Crystal	System	Theory	Remark	Stable charge state at the VBM of 4H-SiC [e]	Stable charge state for EF at the 4H-SiC conduction band minimum [e]
O vacancy near the (11-20)-oriented 4H-SiC/SiO2 interface	4.9 Å into the amorphous SiO2 from interface 1, at a site bonded to 2 Si	TASK	one site in one model; shallow levels aren't counted	2	0.00